First-principles data

r2SCAN predicts that S at the site of a nitrogen dangling bond with two Al neighbours and one Ga neighbour, near a SiO2–polar Al0.25Ga0.75N interface (1.0 Å from the SiO2/N-face Al0.25Ga0.75N(000-1) interface (interface 2), on the Al0.25Ga0.75N side) (remark: one site in one model; shallow levels aren't counted) has a charge state stable throughout the band gap of Al0.25Ga0.75N of 0.00 e.